Simulation summary

With PBEsol on r2SCAN geometries, we obtain for the model's 2 Zr atoms bonded to five O in the monoclinic ZrO2(010) in a stack of metal-insulator-metal stack of monoclinic (010) ZrO2 with (001) TiN electrodes (remark: atoms' shifts narrowly missed their lab check; one small model of the interface; the stack has a lower, rebuilt form; the stack's own moments are left out; the shift's zero is unsure by a few tenths of an eV) an average zirconium 3d binding-energy shift without final-state effects, measured from the mean line position in monoclinic ZrO2(010) at a distance of 3 to 5.5 Å from the metal of -0.27 eV, a minimum Zr 3d initial-state CLS relative to the average binding energy 3 to 5.5 Å from the metal in m-ZrO2(010) of -0.33 eV and a maximum initial-state (IS) Zr 3d core-level binding-energy shift, with zero at the mean line 3–5.5 Å into the monoclinic ZrO2(010) from the metal of -0.22 eV. With PBEsol on r2SCAN geometries, we obtain for the model's 2 Zr atoms bonded to eight O in the orthorhombic Hf0.5Zr0.5O2 in a stack of orthorhombic Hf0.5Zr0.5O2 capacitor with TiN(111) electrodes (remark: atoms' shifts narrowly missed their lab check; one small model of the interface; the stack's own moments are left out; the shift's zero is unsure by a few tenths of an eV) a mean initial-state Zr 3d binding-energy shift (relative to the mean line 3 to 5.5 Å from the metal in the orthorhombic Hf0.5Zr0.5O2) of 0.02 eV, a lowest initial-state Zr 3d binding-energy shift (relative to the mean line 3 to 5.5 Å from the metal in the orthorhombic Hf0.5Zr0.5O2) of 0.00 eV and a highest initial-state Zr 3d binding-energy shift (relative to the mean line 3 to 5.5 Å from the metal in the orthorhombic Hf0.5Zr0.5O2) of 0.03 eV. With PBEsol on HSE06 geometries, we obtain for the model's 6 Zr atoms bonded to seven O in the amorphous Hf0.5Zr0.5O2 in a stack of film of Hf0.5Zr0.5O2 on SiO2-covered Si(001) (remark: atoms' shifts narrowly missed their lab check; one small model of the interface) a mean initial-state ΔBE(Zr 3d) relative to the a-Hf0.5Zr0.5O2 interior average of -0.03 eV, a minimum initial-state ΔBE(Zr 3d) vs. mean line in the a-Hf0.5Zr0.5O2 interior of -0.32 eV and a max initial-state ΔEB(Zr 3d) relative to the average EB inside the amorphous Hf0.5Zr0.5O2 of 0.32 eV. With PBEsol on HSE06 geometries, we obtain for the model's 2 Zr atoms bonded to five O in the amorphous ZrO2 in a stack of amorphous ZrO2 film on amorphous Al2O3 (remark: atoms' shifts narrowly missed their lab check; one small model of the interface) a mean initial-state ΔBE(Zr 3d) relative to the a-ZrO2 interior average of -0.29 eV, a minimum initial-state ΔBE(Zr 3d) vs. mean line in the a-ZrO2 interior of -0.33 eV and a max initial-state ΔEB(Zr 3d) relative to the average EB inside the amorphous ZrO2 of -0.24 eV. Calculations on the model's 16 Zr atoms bonded to seven O in the amorphous ZrO2 in a stack of amorphous ZrO2 on amorphous SiO2 with PBEsol on HSE06 geometries (remark: atoms' shifts narrowly missed their lab check; one small model of the interface) yield a mean initial-state ΔBE(Zr 3d) relative to the a-ZrO2 interior average of 0.03 eV, a minimum initial-state ΔBE(Zr 3d) vs. mean line in the a-ZrO2 interior of -0.41 eV and a max initial-state ΔEB(Zr 3d) relative to the average EB inside the amorphous ZrO2 of 0.58 eV.